We ran RPBE//rev-vdW-DF2 on AlBrI adsorbed on Al-terminated γ-TiAl(110) (remark: the same calculation in rev-vdW-DF2 missed its lab check) and found that its E_f (vs. Al(s), HBr(g), HI(g), H2(g)) is -3.02 eV.

When atomic Cl adsorbed on Rh(111) is calculated with detailed balance with unit sticking on RPBE//rev-vdW-DF2 (remark: the same calculation in rev-vdW-DF2 missed its lab check on binding energies), the desorption rate constant at 200 °C, log10(k/s⁻¹) is -16.5, the desorption rate constant at 300 °C, log10(k/s⁻¹) is -11.1 and the desorption rate constant at 400 °C, log10(k/s⁻¹) is -7.3.

When a nearest-neighbor Si(Ga)–Va(As) pair in zinc blende gallium arsenide (spin magnetic moments of 0 and 1 μB in charge states +2 and +1, respectively, metastable in charge state +2) is calculated with r2SCAN (remark: one charge is never the lowest (negative U); the pair isn't bound at some charges; such energies were too low in their lab check), the classical (Franck-Condon) emission energy for radiative electron capture at charge +2 is 0.24 eV and the vertical optical ionization energy, hole to the valence band, initial charge state +2 is 0.72 eV.

When gaseous ZnCl2(SMe2) (name: dichloro(dimethyl sulfide)zinc) is calculated with binary-encounter-Bethe (BEB) theory on Hartree-Fock orbitals with an ωB97M-V threshold (remark: not checked against measurements), the peak value of the total electron ionisation cross-section Q_ion is 17.6 Å² and the position of the maximum in the electron ionisation cross-section is 74 eV.

When the reaction RuO4 → RuO3* + O* at a full inhibitor layer of benzenethiol (bound by PhSH → C6H5S* + ½ H2; 5.4 per nm²) on clean Cu(111) (1.48 nm² supercell) is calculated with optB88-vdW//r²SCAN+rVV10 (remark: not checked against measurements; the top may be a constrained point on the way into the layer), the E_TS − E(separated reactants) is 3.00 eV and the E_TS(inhibited) − E_TS(uninhibited), each at its best site is 4.90 eV.

We ran rev-vdW-DF2//r²SCAN+rVV10 on Mo(C6H6)2 adsorbed on a full inhibitor layer of acetic acid (bound by AcOH + OH* → C2H3O2* + H2O; 5.4 per nm²), less one molecule per cell, on amorphous Al2O3 film surface with an areal OH density of 7.2/nm² (1.11 nm² supercell) (remark: not checked against measurements; a structure isn't fully relaxed; one patch of a glass that a learned potential made; the reference layer relaxed to a lower form; the slab has a lower form) and found that its molecular ΔE_ads (negative for binding) is -0.62 eV.

We ran ωB97M(2)//PBE0-D3(BJ) on the gas-phase reaction BiH2(vinyl) → BiH + C2H4 (remark: not checked against measurements; spin-orbit coupling is treated only roughly) and found that its ΔH(298 K) of reaction is -21.0 kJ mol⁻¹.

We ran ωB97M-V//ωB97X-D3(BJ) on the gas-phase dissociation BF3(OH2)⁺ (in loosely held pieces) → BF2(OH2)⁺ + F (remark: not checked against measurements) and found that its fragmentation energy at 0 K is 0.93 eV.

We ran ωB97M-V//ωB97X-D3(BJ) on the gas-phase dissociative ionization e⁻ + Ir(CO)(NO) → Ir(NO)⁺ + CO + 2 e⁻ (remark: not checked against measurements; unsure, as CCSD(T) disagrees; includes a large, rough spin-orbit shift) and found that its thermodynamic threshold energy at 0 K is 10.23 eV.

When the reaction Ti(CH3NCH2)* → Ti* + CH3NCH2* on Si-terminated C54-TiSi2(111) is calculated with RPBE//rev-vdW-DF2 (remark: this method puts whole depositions too far uphill), the energy of reaction with all species adsorbed separately is 0.44 eV.

We ran ωB97M-V/C-PCM//B3LYP-D4 on the aqueous cleavage of the Si-N bond of Si(NH2)(OH)2-N(SiH3)2 (a cluster model of silicon nitride) by water (3 further explicit waters, in pure water, associative path) (remark: this method missed its lab check; ωB97M-V's Si-N barriers are far below those from measured etch rates) and found that its activation free energy at 25 °C (largest rise from the reactants or any earlier minimum) is 76.0 kJ mol⁻¹ and its log10 of the pseudo-first-order Eyring rate constant per bond in s⁻¹ at 25 °C in pure water is -0.5.

When the CH2CCHCH/Ir(111) adsorption system is calculated with rev-vdW-DF2 (remark: this method missed its lab check), the E_f (vs. CH4(g), H2(g)) is 3.07 eV.

We ran r²SCAN+rVV10 on the reaction O-H* + InEt3 → O-InEt2* + C2H6 (first ligand exchange) on hydroxylated wurtzite ZnO(0001), with 5.6 bridging OH per nm² (1.08 nm² cell) (remark: this method missed its lab check on barriers; the polar slab has an unscreened field) and found that its E_a from an intermediate is 0.76 eV, its saddle-point energy relative to the separated reactants is -1.31 eV and its reverse barrier from the adsorbed products is 1.28 eV.

We ran ωB97M-V//ωB97X-D3(BJ) on MoCl2⁻ formation by gas-phase elimination of atomic F from MoFCl2⁻ (remark: not checked against measurements) and found that its fragmentation energy at 0 K is 5.00 eV.

When the dissociation AlF* → Al* + F* on Al/Ir-terminated IrAl(110) is calculated with r²SCAN+rVV10//rev-vdW-DF2 (remark: the same calculation in rev-vdW-DF2 missed its lab check), the activation energy (E_a) relative to the adsorbed reactant state is 1.90 eV and the TS energy vs. gas-phase reactant is -1.89 eV.

We ran B2GP-PLYP-D3(BJ)//ωB97X-D3(BJ) on the gas-phase fragmentation of Ir(NH2) into atomic iridium and NH2 (remark: not checked against measurements) and found that its dissociation energy at 0 K is 3.11 eV.

We ran PBEsol on perovskite-structured GdScO3 (pseudomorphic (001) layer, in-plane strain ε_xx = ε_yy = -2%, P21/m, pseudocubic axes b ≥ a, one domain, constant-strain conditions at 0 K) (remark: not checked against measurements) and found that its lowest principal value of the static dielectric constant κ is 20.5, its median eigenvalue of the static permittivity tensor ε_s is 28.3 and its largest eigenvalue of the static dielectric tensor is 29.1.

When vacancy-compensated Ca-doped Pca2₁ HfO2, Ca on 6.25% of cation sites and vacancies on 3.12% of O sites (film orientation (111), 0% biaxial strain, Hf30Ca2O62 simulation cell, one quasi-random structure) is calculated with r2SCAN (remark: not checked against measurements), the a-axis lattice constant is 5.253 Å, the lattice parameter b is 5.036 Å and the cell length c is 5.104 Å.

When chlorine incorporated in place of oxygen in an amorphous oxide of In, Ga and Zn in the atomic ratio 2:1:2 (at the oxygen site bound to zinc at 2.03 and 2.08 Å and to indium at 2.11 and 2.25 Å prior to defect formation) is calculated with r2SCAN (remark: a learned potential made the glass; not checked against measurements; one site in one model; includes a lasting rearrangement of the glass; in a larger cell the conduction band may take its electrons), the (+/-) charge transition level below the CBM is -0.99 eV.

We ran HSE06 on r²SCAN geometries on InP (space group F-43m) doped with S to 1.2×10²¹ cm⁻³ (6.25% substitution of P) (non-SOC calculation, ordered array of charge-neutral dopants, undoped r2SCAN+rVV10 cell parameters) (remark: this method missed its lab check; the sampled k-points may miss some valleys) and found that its blue shift of the absorption edge of the undoped host at the same electron concentration in jellium is 1.182 eV, its optical mass m_opt with the donors replaced by host atoms and jellium at the same free-electron count is 0.290 m_0 and its intraband plasma frequency of the pure host at equal electron doping with a homogeneous neutralizing background is 2.41 eV.

We ran transition-state theory on r²SCAN+rVV10 on the reaction MoCl5 → MoCl4* + Cl* at a full inhibitor layer of 1-hexyne (bound by BuCCH → C6H9* + ½ H2; 5.9 per nm²) on bare Mo(110) (1.54 nm² cell, gas at 10 Pa) (remark: not checked against measurements; a structure isn't fully relaxed; from a constrained structure, not a true saddle; the adsorbed precursor is ionized, so this holds only at about one per cell; the final products' energy is unknown; the top may be a constrained point on the way into the layer; with estimated vibrations) and found that its log10 of the net rate per site in s⁻¹ at 250 °C, ignoring competing reactions is -21.7, its log10 of the net rate per site in s⁻¹ at 400 °C, ignoring competing reactions is -17.1 and its log10 of the net rate per site in s⁻¹ at 550 °C, ignoring competing reactions is -14.2.

We ran PBE0-D3(BJ) on the gas-phase reaction BMe2(nBu) → BHMe2 + C4H8 (C4H8: 1-butene) (remark: not checked against measurements) and found that its ΔH(298 K) of reaction is 140.2 kJ mol⁻¹ and its entropy of reaction at 298 K and 1 bar is 162 J/(mol K).

We ran ωB97M-V/SMD//B3LYP-D4 on Si-Si bond cleavage in SiH(OSiH3)(SiH3)-SiH3 (a cluster model of the native oxide on silicon) by HF2⁻ in aqueous solution (3 additional explicit water molecules, 1 M etchant, associative mechanism) (remark: this method missed its lab check) and found that its electronic energy ΔE of the prereaction complex referenced to the free reactants is -23.3 kJ mol⁻¹, its E_el(INT1, adduct) − E_el(separated reactants) is -32.7 kJ mol⁻¹, its electronic energy of TS2 (Si–Si bond cleavage) relative to separated reactants is 6.9 kJ mol⁻¹, its electronic energy change from the isolated reactants to the second intermediate (bond cleaved, center bearing a new group) is 4.8 kJ mol⁻¹, its third transition-state electronic energy for 2 hydrogen transfers, referenced to infinitely separated reactants is 14.0 kJ mol⁻¹ and its ΔE_el(separated reactants → product complex) is -164.4 kJ mol⁻¹.

We ran transition-state theory on HSE06-D3(BJ)//r²SCAN+rVV10 on the reaction BuSH → SBu* + H* (by S-H scission, opening one of the surface's Si-O bonds; BuSH = butanethiol) on α-cristobalite SiO2(101) with 4.9 single silanols per nm² (1.63 nm² cell, gas at 10 Pa) (remark: r2SCAN+rVV10 missed its lab check on sticking probabilities; with estimated vibrations) and found that its log10 of the surface reaction rate constant relative to the adsorbed state, k in s⁻¹, T = 250 °C is -5.9.

When the gas-phase reaction CoHI → Co + HI is calculated with CCSD(T)//PBE0-D3(BJ) (remark: not checked against measurements; spin-orbit coupling is treated only roughly), the ΔH(298 K) of reaction is 197.3 kJ mol⁻¹.

When the exchange of a host Si atom with a neighboring Si vacancy in orthorhombic HfSi (hafnium monosilicide) (space group No. 62) (migration path of 3.77 Å, initial-to-final site vector (0, 1, 0) in crystal coordinates) is calculated with RPBE + a wind-force scattering model (remark: the same calculation in r2SCAN missed its lab check; its sign is often wrong in transition metals), the electron-wind coefficient K = Z*_wind ρ for current along the jump (negative for a push along the electron flow) is 270 uOhm cm.

When the reaction HCl + Ge(OH)3(NHGeH3) → GeH3(NH2) + GeCl(OH)3 in aqueous solution (solutes in molecular (undissociated) form, 1 M in pure water, implicit solvation only) is calculated with DLPNO-CCSD(T)/CBS//B3LYP-D4 plus ωB97M-V/SMD solvation (remark: checked against only a few measurements), the reaction free energy at 25 °C is -37.8 kJ mol⁻¹.

We ran r²SCAN on HSE06 geometries on B(C) in zinc blende silicon carbide (3C polytype, charge +1, spin 1, about C3v symmetry, nucleus: C with 4 Si at 1.87 to 1.89 Å, 3.08 Å from the atom with the most spin, mean of 3 alike) (remark: the ground state is unsure) and found that its atomic spin population (Voronoi partitioning) is 0.030 electrons.

When reacted CF3COOH (split into C2F3O2 (with no bond to the surface) and H (on N)) on β-Si3N4(0001) with 6.0 NH2 and 6.0 NH per nm² (coverage 0.67 per nm²) is calculated with r²SCAN on r²SCAN+rVV10 geometries (remark: other products may be lower), the vacuum-level shift upon adsorption (vs. the adsorbate-free surface) is 1.05 eV.

When Li(Ge) in α-germanium (1 × 10^20 defects per cm^3, each with charge -1 and 2 unpaired electrons, no phonon scattering by free carriers) is calculated with PBEsol (partly with r²SCAN force constants) + T-matrix and Boltzmann transport (remark: the same calculation in r2SCAN missed its lab check on dopants that give free carriers; leaves out scattering by the defect's spin or reorientation; rough, as its electronic state depends on the k-points; the host's gap nearly or wholly closes in this functional; rough, as an atom is too loosely held to be harmonic), the lattice thermal conductivity at 300 K with defect scattering from the mass difference only is 43.4 W m⁻¹ K⁻¹ and the lattice thermal conductivity at 300 K with defect scattering from force-constant changes only is 17.9 W m⁻¹ K⁻¹.

We ran r²SCAN+rVV10 on TiO2 (anatase, 8 f.u.) with Ti partially replaced by 1 Gd and 1 Ta (space group P1, fully optimized lattice, most stable atomic arrangement found) (remark: not checked against measurements) and found that its min(a, b, c) is 3.780 Å, its middle lattice parameter is 3.841 Å, its longest cell parameter is 10.180 Å, its volume per formula unit is 36.95 Å3 and its maximum atomic displacement from ideal positions is 0.61 Å.

We ran PBEsol on r²SCAN geometries on one impact of a neutral 42 eV Ar atom on (0001) plane of graphite (incident along the normal, on a line that passes 0.08 Å from C at the top and 1.36 Å from C at the top, slab at 0 K, at the moment of the greatest force on the projectile) (remark: not checked against measurements; one trajectory, not a mean) and found that its E_pot − E_pot(slab at rest, projectile at ∞) is 19.05 eV.